The (100) surface of TiRh2 in Pnma (10.5 Å thin film) was studied in HSE06, where its density of states within about 0.2 eV of the Fermi energy equals 0.448 states/eV per atom. The (100) surface of Sc2In3 in P4/m (17.7 Å film) was studied in LDA, where its density of states within about 0.2 eV of the Fermi energy equals 0.804 states/eV per atom. The (110) surface of ordered Hf0.5Zr2.5Ru2 in P4/mmm (9.1 Å thin film) was studied in r2SCAN+SOC, where its density of states within about 0.2 eV of the Fermi energy equals 0.689 states/eV per atom. The (001) surface of HoTiGe in P4/nmm (7.6 Å film) was studied in PBEsol+U, where its density of states within about 0.2 eV of the Fermi energy equals 2.369 states/eV per atom, its spin polarization near EF equals -57.47 % and its maximum atom-resolved spin moment equals 3.434 Bohr magnetons. The (10-11) surface of Ir4Rh in R-3m (7.0 Å thin film) was studied in PBEsol, where its density of states within about 0.2 eV of the Fermi energy equals 1.341 states/eV per atom. Within r2SCAN+rVV10, the (10-11) surface of La6Al7 in R-3m (9.9 Å thin film) is found to have a density of states within about 0.2 eV of the Fermi energy of 0.868 states/eV per atom. The (100) surface of Ni3Cu2Ga in Cmmm (7.3 Å thin film) was studied in PBEsol, where its density of states within about 0.2 eV of the Fermi energy equals 0.756 states/eV per atom. The (110) surface of PaO2 in Fm-3m (9.5 Å thin film) was studied in PBEsol, where its density of states within about 0.2 eV of the Fermi energy equals 1.259 states/eV per atom. The (110) surface of MgYPt2 in P4/mmm (7.3 Å thin film) was studied in PBEsol (remark: doubtful), where its density of states within about 0.2 eV of the Fermi energy equals 0.301 states/eV per atom. Within r2SCAN, the (001) surface of VAl12 in Im-3 (11.3 Å thin film) (remark: doubtful: the cells may be in different spin or electronic states, so their differences needn't come from the stated change) is found to have a density of states within about 0.2 eV of the Fermi energy of 0.450 states/eV per atom. The (110) surface of Ta2AuAl in P4mm (8.0 Å thin film) was studied in WC, where its density of states within about 0.2 eV of the Fermi energy equals 0.783 states/eV per atom. Within PBEsol, the (111) surface of Sr2Rh in Fm-3m (8.3 Å thin film) is found to have a density of states within about 0.2 eV of the Fermi energy of 1.037 states/eV per atom. Within r2SCAN+SOC, the (110) surface of ZrPd4Zn5 in P4/mmm (8.7 Å thin film) is found to have a density of states within about 0.2 eV of the Fermi energy of 0.490 states/eV per atom. Within HSEsol, the (100) surface of Pt2Sn in I4/mmm (3.9 Å thin film) is found to have a density of states within about 0.2 eV of the Fermi energy of 0.355 states/eV per atom. Within LDA, YbPb in P4/mmm (remark: doubtful) is found to have a density of states within about 0.2 eV of the Fermi energy of 0.418 states/eV per atom and an average electron speed at the Fermi level of 9.343 10⁵ m/s. Within r2SCAN, a film, in (110) orientation, of MoMn2Al (roughly 8 Å in thickness, outermost Al sites occupied by Ga) (remark: doubtful) is found to have a density of states within about 0.2 eV of the Fermi energy of 0.871 states/eV per atom, a spin polarization near EF of 15.06 % and a maximum atom-resolved spin moment of 3.005 Bohr magnetons. The (11-20) surface of Ir2InO6 in P-31m (10.2 Å film) was studied in r2SCAN (remark: doubtful: the cells may differ in a second way, such as a distortion that only some of them made, so their differences needn't come from the stated change), where its density of states within about 0.2 eV of the Fermi energy equals 0.314 states/eV per atom, its spin polarization near EF equals 32.08 % and its maximum atom-resolved spin moment equals 0.476 Bohr magnetons. Within HISS, the (110) surface of Mo5Pt4 in I4/mmm (5.9 Å thin film) is found to have a density of states within about 0.2 eV of the Fermi energy of 0.565 states/eV per atom. Within r2SCAN+SOC, the (10-10) surface of ZrNiGa in P-62m (5.9 Å film) is found to have a density of states within about 0.2 eV of the Fermi energy of 0.959 states/eV per atom. Within PBEsol, the (001) surface of CaNiGa2 in Cmcm (6.9 Å film) (remark: doubtful) is found to have a density of states within about 0.2 eV of the Fermi energy of 0.511 states/eV per atom. The (10-10) surface of YCuIn in P-62m (19.3 Å thin film) was studied in HSE06 (remark: doubtful), where its density of states within about 0.2 eV of the Fermi energy equals 0.478 states/eV per atom. The (10-10) surface of In4PAs3 in R-3m (5.7 Å film) was studied in LDA, where its density of states within about 0.2 eV of the Fermi energy equals 0.297 states/eV per atom. Within HSE06, the (111) surface of Ni6Zn2N in Fm-3m (4.2 Å thin film) is found to have a density of states within about 0.2 eV of the Fermi energy of 0.531 states/eV per atom. The (001) surface of ThPt2 in I4/mmm (7.2 Å thin film) was studied in r2SCAN, where its density of states within about 0.2 eV of the Fermi energy equals 0.318 states/eV per atom.